{"formula": "triclinic C₁₆H₁₈Cl₂N₄", "sg": "P1̄", "xc": "DFT-HSE06", "calculated bandgap [eV]": 4.20}
{"formula": "orthorhombic MoLi₃O₄", "sg": "Pmmn", "xc": "r2SCAN+U", "heat of formation [eV atom⁻¹]": -2.22}
{"formula": "trigonal AlMgAgCl₆", "sg": "P3̄1c", "xc": "DFT-r2SCAN", "hull distance [meV per atom]": 29, "cohesive energy E_c [eV atom⁻¹]": 3.42, "density [g cm⁻³]": 3.09}
{"formula": "AgAlP2O7", "sg": "P21/c", "xc": "DFT-r2SCAN", "hull distance [meV per atom]": 0.0, "cohesive energy E_c [eV atom⁻¹]": 5.38, "density [g cm⁻³]": 4.19}
{"formula": "Ca2RuPdN", "sg": "P4/mmm", "xc": "DFT-r2SCAN", "mean Bader basin volume V_Bader of Ca [Å³]": 12.9, "mean Bader basin volume V_Bader of Ru [Å³]": 22.9, "mean Bader basin volume V_Bader of Pd [Å³]": 30.1, "mean Bader basin volume V_Bader of N [Å³]": 12.2}
{"formula": "Tb4SiBr6", "sg": "Pbam", "xc": "r2SCAN+rVV10", "mean Bader charge on terbium atoms [e]": 1.67, "mean Bader charge on silicon atoms [e]": -2.20, "mean Bader charge on bromine atoms [e]": -0.75}
{"formula": "Al2GeS4", "sg": "Cccm", "xc": "r2SCAN shifted to the HSE06 gap", "real part of the refractive index for E ∥ a at 589 nm": 2.78, "refractive index for 589 nm light polarised parallel to the b-axis": 3.04, "index of refraction along c at a wavelength of 589 nm": 2.97}
{"formula": "Sc3MoO7", "sg": "C2221", "xc": "r2SCAN+U", "volume magnetization μ_0M [T]": 0.093}
{"formula": "monoclinic CoCu₂B₂O₆", "sg": "P2₁/c", "xc": "r2SCAN+U", "Θ_CW [K]": 0.53}
{"formula": "tetragonal AlCu₂BS₄", "sg": "I4̄", "xc": "DFT-HSE06", "calculated minimum vertical gap between the valence and conduction bands [eV]": 3.00, "calculated band gap including spin-orbit coupling [eV]": 2.99}
{"formula": "EuCuScSe2S", "sg": "Cmcm", "xc": "DFT-r2SCAN", "total magnetic moment per atom [μB per atom]": 1.17}
{"formula": "monoclinic Ni₅Sr₂Ge₄", "sg": "C2/m", "xc": "DFT-r2SCAN", "C44 [GPa]": 56.1, "C55 [GPa]": 27.5, "C66 [GPa]": 26.2, "C15 [GPa]": 5.2, "C25 [GPa]": -3.5, "C35 [GPa]": 20.7}